Calculated properties

With r2SCAN on HSE06 geometries, we obtain for the S_O–V_O center in α-quartz SiO2 (charge -1, spin 1/2, about C1 symmetry, nucleus: S with 2 Si at 2.07 to 2.15 Å, part of the defect, 2.15 Å from the atom with the most spin) (remark: a lower, rearranged state exists; the isotropic part lacks core polarization) an isotropic ³³S hyperfine constant of -2.94 MHz and a ³³S anisotropic hf interaction constant b (A_parallel = a_iso + 2b) of 0.91 MHz. Calculations on an N atom (in C4H13N2Si; bonded to 2 C and Si) of the adsorbed product of the step O-H* + SiH(NMe2)3 → O-SiH(NMe2)2* + HNMe2 on hydroxylated monoclinic ZrO2(-111), with 4.5 bridging OH per nm² (coverage 0.75 per nm²) with HSE06 ΔSCF on r2SCAN+rVV10 geometries (remark: not checked against measurements; the product may have lower forms) yield a N 1s core-level shift relative to N bonded to 2 C and Si in gas-phase SiH(NMe2)3 of -0.18 eV. Calculations on interstitial H near the interface of Si3N4 on Si(111) (2.4 Å into the Si from interface 1, bonded to 1 Si at charge +1, bonded to 1 Si at charge -1) with r2SCAN meta-GGA (remark: one site in one model; a metastable level in HSE06; the same calculation in HSE06 missed its lab check) yield a 0/-1 CTL with respect to the VBM of Si of 0.73 eV. Calculations on the reaction of HCl with the hafnium silicate model compound HfF3-OSi(OH)3 to break the Hf–O bond under aqueous conditions (reactants plus 3 explicit H2O, preformed etchant complex conc. 1 M, incoming group attaches to the metal first) with PBE0-D3(BJ)/SMD//B3LYP-D4 (remark: this method missed its lab check; the metal has fewer neighbors than in many solids, so may react far more easily than its film; the metal may hold too few waters; ωB97M-V's barriers on metals are below measured ones; forms with a further bridge, which can be much lower, were left out) yield a Gibbs free energy of activation ΔG‡ at 25 °C for the greatest climb from the reactants or any previously reached minimum of 44.7 kJ/mol and a log10 k (Eyring, per bond, k in s⁻¹, 25 °C, 1 M preassociated etchant) of 5.0.